We ran HSE06 on the neutral V_{In} defect (site 2 of 2) in In4Ga2P3As3 [P-4m2] (24-atom cell) and found that its computed largest energy gap near the Fermi level is 0.664 eV and its computed E_gap (HOMO-LUMO) is 0.000 eV.
When a (11-20)-oriented strontium hexafluorogermanate surface [R-3m] (3.6 Å film) is calculated with r2SCAN, the ionisation energy is 9.6 eV.
When MgPd2As [Cmcm] is calculated with PBEsol, the ΔHf is -0.6 eV/atom.
When a neutral La-on-Cu antisite in LaCuO3 [R-3c] (40-atom cell, from the pure elements) is calculated with vdW-DF, the formation enthalpy is -4.0 eV.
We ran r2SCAN on SrCaSi4 [P-3m1] and found that its density of states N(E) averaged over approximately EF ± 0.4 eV is 0.170 states/eV per atom.
When Ga2Al2B2As5P [C2] is calculated with r2SCAN, the hole effective mass (harmonic mean over directions) is 0.220 m₀ and the excess enthalpy over a mechanical mixture of Imm2 GaAlBP3 and Imm2 GaAlBAs3 is 8.232 meV atom⁻¹.
We ran r2SCAN on a (100)-oriented RbKMgH4 surface [I4mm] (6.1 Å film) and found that its surface formation energy is 0.4 J/m2.
We ran MS-B86bl on a neutral Nb-on-Ti antisite in TiNbMo2 [F-43m] (32-atom cell) and found that its density of states N(E) averaged over approximately EF ± 0.4 eV is 1.037 states/eV per atom.
We ran RS-DDH on vacancy-ordered double perovskite rubidium hexachlorozirconate and found that its computed largest energy gap near the Fermi level is 6.457 eV and its computed E_gap (HOMO-LUMO) is 6.457 eV.
We ran HSE06 on a (100)-oriented Ge3Si2C surface [I-4m2] (5.5 Å film, hydrogen-capped) and found that its computed minimum direct band gap is 1.209 eV.
We ran LAK on the neutral N_{i} defect in Ca3NTe [Pm-3m] (40-atom cell) and found that its density of states N(E) averaged over approximately EF ± 0.4 eV is 0.265 states/eV per atom.
We ran r2SCAN on a (110)-oriented TiSnS2Se2 surface [Imm2] (15.3 Å film) and found that its surface formation energy is 0.2 J/m2.
When ZrCu4Al8 [Immm] is calculated with r2SCAN, the unit-cell parameter a is 5.045 Å, the b-axis length is 8.633 Å and the c-axis length is 8.633 Å.
When Ti6Ru5Ir [Immm] is calculated with MACE-MPA-0 (machine-learned potential), the ΔHf is -0.8 eV/atom.
We ran HSE06 on a film, in (110) orientation, of Ta3MnRu2 (about 9 Å thick, with Ti for the outermost Mn) and found that its vacuum work function is 4.4 eV.
We ran HSE06 on SrRuIrO6 [P312] (remark: doubtful) and found that its magnetic moment per atom is 0.1 μ_B/atom.